a regular As-As bond with added H near the interface of Al2O3 on As-terminated In0.5Ga0.5As(001) (depth 1.2 Å in the In$_{0.5}$Ga$_{0.5}$As, upper As-terminated (001) face against Al$_{2}$O$_{3}$, interface 1) was studied in DFT-r2SCAN (remark: one site in one model; shallow levels aren't counted; includes a wider rearrangement of the stack), where its sole stable charge state within the In$_{0.5}$Ga$_{0.5}$As band gap equals 1 e.